Simulation summary

Q: What does r2SCAN+rVV10 give for SiH(NMe2)3 adsorbed on bare hexagonal La2O3(0001) (coverage 0.83 per nm², intact)?
A: The shortest bond length between an N atom of the adsorbate and an La atom of the surface is 2.82 Å, the shortest bond length between an H atom of the adsorbate and an La atom of the surface is 2.52 Å, the shortest bond length between an Si atom of the adsorbate and an O atom of the surface is 1.67 Å, the largest-magnitude change in Si-H bond length on adsorption (signed) is 0.231 Å, the largest-magnitude change in Si-N bond length on adsorption (signed) is 0.092 Å and the largest-magnitude change in C-N bond length on adsorption (signed) is 0.018 Å.